{"compound": "β-Si3N4(0001) with mixed OH/NH termination (6.0 and 6.0 groups per nm², respectively)", "system": "reaction O-H* + RuCpEt(CO)2 → O-RuEt(CO)2* + CpH (RuCpEt(CO)2 = dicarbonyl(cyclopentadienyl)(ethyl)ruthenium), 1.50 nm² supercell, gas pressure 10 Pa", "method": "transition-state theory on HSE06-D3(BJ)//r2SCAN+rVV10", "remark": "r2SCAN+rVV10 missed its lab check on sticking probabilities; the slab has a lower form; with estimated vibrations", "log10 of net reaction events per site per second at 150 °C, disregarding competing reactions": -12.9, "log10 of net reaction events per site per second at 250 °C, disregarding competing reactions": -10.5, "log10 of net reaction events per site per second at 350 °C, disregarding competing reactions": -8.9, "log10 of net reaction events per site per second at 450 °C, disregarding competing reactions": -7.8}
{"compound": "single gas-phase pair of neutral Ti and Ag atoms", "system": "lowest state found, impact parameter b = 0, vs. E_cm", "method": "scalar-relativistic PBE0", "remark": "not checked against measurements", "distance of closest approach r_0 at E = 1 eV [Å]": 1.965, "distance of closest approach r_0 at E = 3 eV [Å]": 1.821, "distance of closest approach r_0 at E = 10 eV [Å]": 1.575, "distance of closest approach r_0 at E = 30 eV [Å]": 1.324, "distance of closest approach r_0 at E = 100 eV [Å]": 1.050, "distance of closest approach r_0 at E = 300 eV [Å]": 0.816}
{"compound": "diamond cubic Si", "space_group": "Fd-3m", "system": "interstitial C next to interstitial H, charge +1, Cs symmetry, local vibrational mode: the 7th highest of 7, mostly of atoms other than the defect's H and C", "method": "r²SCAN", "wave number within the harmonic approximation [1/cm]": 536, "harmonic vibrational wavenumber after ¹²C → ¹³C isotopic substitution of the defect's C [1/cm]": 534}
{"compound": "Ru(0001) (clean surface)", "system": "reaction Hf(NEtMe)4 → C12H31HfN4* + H* (by C-H scission; Hf(NEtMe)4 = tetrakis(ethylmethylamido)hafnium) at a full inhibitor layer of acetylacetone (enol) (bound by Hacac → C5H7O2* + ½ H2; 2.5 per nm²), cell footprint 1.57 nm²", "method": "rev-vdW-DF2//r2SCAN+rVV10", "remark": "not checked against measurements; an unconfirmed saddle; the inhibitors move aside, over an unknown barrier", "saddle-point energy relative to the isolated reactants [eV]": 0.81, "activation energy E_a referenced to the adsorbed state [eV]": 1.81, "change in transition-state energy due to the inhibitor (inhibited − uninhibited, most favorable site on each) [eV]": 3.52}
{"compound": "elementary step MoO(NH)(OH)* → MoO(H2O)N* on β-Mo2N(001) with Mo/N termination", "method": "harmonic transition-state theory on optB88-vdW//rev-vdW-DF2", "remark": "the same calculation in rev-vdW-DF2 missed its lab check on barriers", "log₁₀ of the forward rate constant k_f (s⁻¹) at 200 °C": -3.5, "log₁₀ of the forward rate constant k_f (s⁻¹) at 300 °C": -0.5, "log₁₀ of the forward rate constant k_f (s⁻¹) at 400 °C": 1.6, "300 °C reverse rate constant, log10(k/s⁻¹)": 7.6}
{"compound": "the gas-phase dissociation Ti(NH3)⁺ → Ti + NH3⁺", "method": "ωB97M-V//ωB97X-D3(BJ)", "remark": "not checked against measurements; a ground state's spin is unsure", "reaction energy for dissociation at 0 K [eV]": 5.47}
{"compound": "amorphous Si3N4 with 4.3 NH2/nm² and 4.3 NH/nm² vs amorphous SiO2 with 4.1 OH/nm²", "system": "initial uptake of bis(2,4-dimethylpentadienyl)ruthenium with no inhibitor, p_precursor = 10 Pa", "method": "transition-state theory on HSE06-D3(BJ)//r2SCAN+rVV10 (no better than guessing on published processes)", "remark": "r2SCAN+rVV10 missed its lab check on sticking probabilities; first steps on ideal surfaces, not a film's selectivity; one patch of a glass that a learned potential made; the limits are for a further step that takes 1 s or no time; the slab has a lower form; this approach missed its lab check on selectivity; uptake on SiO2 is rough", "lower-bound estimate of the decadic logarithm of the uptake-rate ratio of Si3N4 to SiO2 at 150 °C": -11.2, "upper end of the estimated range of log10 of the Si3N4-to-SiO2 uptake rate ratio at 150 °C": -2.2}
{"compound": "oxidation by aqueous peracetic acid (PAA) of the Si-H bond in silicon modeled as a SiH2(SiH3)-H cluster", "system": "3 additional explicit water molecules, 1 M etchant, stepwise oxidation", "method": "r2SCAN-D4/SMD//B3LYP-D4", "remark": "this method missed its lab check; the change with temperature is unreliable", "common logarithm of the transition-state theory (TST) rate per bond per second in 1 molar etchant at 80 °C": -5.7}
{"compound": "gaseous Ru(CO)2(tBu-dad)", "system": "name: dicarbonyl(1,4-di-tert-butyl-1,4-diazabutadiene)ruthenium", "method": "ωB97M-V//ωB97X-D3(BJ)", "remark": "not checked against measurements; a ground state's spin is unsure", "adiabatic IP [eV]": 5.59}
{"compound": "aqueous cleavage of the Si-O bond of Si(CH2NH2)(OH)2-OSiH3 (a cluster model of a low-k film or a silane's monolayer) by OH⁻", "system": "associative attack at 1 molar etchant, with 3 more water molecules included explicitly", "method": "LC-ωPBE-D3(BJ)/SMD//B3LYP-D4", "remark": "this method missed its lab check", "Gibbs free energy of association of the separated reactants into the reactant complex at 25 °C [kJ mol⁻¹]": -32.6, "free energy of TS1 (Si–O formation with H transfer) relative to the isolated reactants at 25 °C [kJ mol⁻¹]": 31.1, "Gibbs free energy of the intermediate (adduct) relative to the separated reactants at 25 °C [kJ mol⁻¹]": -2.9, "Gibbs energy at 25 °C of the second transition state, where the silicon–oxygen bond breaks, referenced to infinitely separated reactants [kJ mol⁻¹]": 15.4, "Gibbs free energy change from the separated reactants to the product complex at 25 °C [kJ mol⁻¹]": -21.4}
{"compound": "amorphous InGaZnO4 of low density (4.75 g/cm³)", "system": "In atom (neighbours O at 2.08, 2.10, 2.11, 2.12 and 2.27 Å; nearest metal Zn at 3.00 Å), defect-free, quenched sample 8", "method": "r²SCAN", "remark": "not checked against measurements; a learned potential made the glass", "In 1s XPS binding energy shift (initial-state approximation) referenced to the mean of all In sites in the defect-free film [eV]": -0.13}
{"compound": "sapphire (aluminium oxide)", "system": "O-site Se (Se_O)", "method": "r²SCAN", "remark": "this charge state isn't settled", "distance between Se and its nearest neighbor O in the +6 charge state [Å]": 1.69, "Se off-site displacement, q = +6 [Å]": 1.25, "distance between Se and its nearest neighbor O in the +5 charge state [Å]": 1.71, "Se off-site displacement, q = +5 [Å]": 1.25, "distance between Se and its nearest neighbor O in the +4 charge state [Å]": 1.76, "Se off-site displacement, q = +4 [Å]": 1.25}
{"compound": "third transition state in the aqueous cleavage of the Si-N bond of Si(NH2)3-N(SiH3)2 (a cluster model of silicon nitride) by acid hydrolysis with H3O⁺", "system": "3 further explicit waters, etchant at 1 mol/L, associative path; at this point: Si-O forms and 2 H transfers", "method": "ωB97M-V/SMD//B3LYP-D4", "Wiberg bond order (WBO) of the silicon–nitrogen bond to the leaving group": 0.64, "central Si atomic charge (IAO) [e]": 1.71, "IAO atomic charge on the departing N atom [e]": -1.32, "Wiberg bond index (WBI) for the incipient Si–O bond": 0.36}
{"compound": "vacancy-compensated Gd-doped Pca2₁ ZrO2, Gd on 18.8% of cation sites and vacancies on 4.69% of O sites", "system": "0 GPa, Zr26Gd6O61 quasirandom supercell, single configuration", "method": "HSE06", "remark": "not checked against measurements; the polar phase is strongly distorted; a more distorted form of the stress-free polar phase is lower", "K_VRH [GPa]": 186, "isotropic aggregate shear modulus, (G_V + G_R)/2 [GPa]": 80}
{"compound": "amorphous Ga2O3", "system": "O atom (bonded to 3 Ga at 1.82 to 2.20 Å), defect-free, quenched sample 4", "method": "LAK on r2SCAN geometries", "remark": "such values missed their lab check; a learned potential made the glass", "¹⁷O QCC (C_Q) [MHz]": 5.35}
{"compound": "gas-phase dissociative electron attachment e⁻ + Rh(thd)(CO)2 → Rh(CO)2⁻ + thd", "system": "thd: 2,2,6,6-tetramethyl-3,5-heptanedionato", "method": "r2SCAN-D4//ωB97X-D3(BJ)", "remark": "not checked against measurements", "thermochemical threshold at 0 K [eV]": 2.10}
{"compound": "P-4m2 phase of Si3Ge with bismuth substituted for 2.08% of its silicon atoms (7.5×10²⁰ dopants per cm³)", "system": "ordered alloy, periodic array of neutral dopants, site beside 2 Si and 2 Ge, at the undoped r2SCAN lattice, site symmetry mm2, no spin-orbit coupling", "method": "HSE06 on r2SCAN geometries", "remark": "not checked against measurements", "computed bandgap of the undoped material [eV]": 0.908}
{"compound": "gallium(III) arsenide (GaAs)", "space_group": "F-43m, no. 216", "system": "Ga-site C at a perfect (undissociated) screw dislocation, Burgers vector 1/2⟨110⟩, line along ⟨110⟩, core structure: glide set, reconstructed with a double period, one defect per 16.0 Å of line", "method": "r²SCAN", "shortest interatomic distance from C in the bulk crystal (charge state +1) [Å]": 2.11, "net charge on the carbon atom from Löwdin population analysis, for the bulk defect with total charge +1 [e]": -0.46}
{"compound": "amorphous indium-zinc oxide (1:1 In:Zn)", "system": "Zn atom (bonded to 4 O at 1.95 to 2.07 Å), quenched structure 2, no defects", "method": "HSE06 on r2SCAN geometries", "remark": "such values missed their lab check; a learned potential made the glass; the sign means little, as η is near 1", "⁶⁷Zn quadrupolar coupling constant C_Q [MHz]": 17.5}
{"compound": "B3 aluminium arsenide", "system": "As-site C (C_As), charge -1, defect conc. 1E20 cm-3, w/o free-carrier scattering", "method": "r2SCAN + T-matrix and Boltzmann transport", "remark": "this method missed its lab check on dopants that give free carriers; the defect's scattering is probably a little low", "mean phonon-defect scattering rate at 0.5 THz (force-constant perturbation only) [ns⁻¹]": 0.0036, "mean phonon-defect scattering rate at 1 THz (force-constant perturbation only) [ns⁻¹]": 0.079, "mean phonon-defect scattering rate at 1.5 THz (force-constant perturbation only) [ns⁻¹]": 0.66, "mean phonon-defect scattering rate at 2 THz (force-constant perturbation only) [ns⁻¹]": 3.4, "mean phonon-defect scattering rate at 3 THz (force-constant perturbation only) [ns⁻¹]": 38, "mean phonon-defect scattering rate at 4 THz (force-constant perturbation only) [ns⁻¹]": 83}
{"compound": "heavily nitrogen-doped Si3Ge (P-4m2) with 4.17% silicon-site substitution (1.5×10²¹ cm⁻³)", "system": "ordered alloy, periodic array of neutral dopants, site beside 4 Si, at the undoped r2SCAN lattice, site symmetry m", "method": "r²SCAN", "remark": "not checked against measurements; another form is close in energy, and other methods may prefer it", "average distance from N to its nearest neighbors [Å]": 2.173, "shortest N nearest-neighbor distance [Å]": 1.851, "longest first-neighbour distance around the nitrogen atom [Å]": 3.125, "displacement Δr of N relative to the host lattice site [Å]": 0.59, "spin magnetic moment per dopant atom [Bohr magnetons]": 1, "average distance from the original host atom to its nearest neighbors before substitution [Å]": 2.362}
{"compound": "gaseous BMe2(OAc)⁺", "system": "doublet, cation of: (acetato)dimethylborane", "method": "ωB97X-D3(BJ)", "zero-point vibrational energy [eV]": 3.479}
{"compound": "SiH2(CH3)2/Cu(111)", "method": "rev-vdW-DF2", "remark": "this method missed its lab check", "adsorption energy ΔE_ads (exothermic negative) [eV]": -0.48, "energy of formation from CH4(g), SiH4(g) and H2(g) [eV]": -0.01}
{"compound": "gaseous SnF(NH2)3", "system": "name: triamidofluorotin", "method": "ωB97X-D3(BJ)", "R_Sn–F [Å]": 1.938, "Sn–N distance (center to ligand) [Å]": 1.997, "angle F-Sn-N [°]": 108, "bond angle ∠(N–Sn–N) [°]": 111}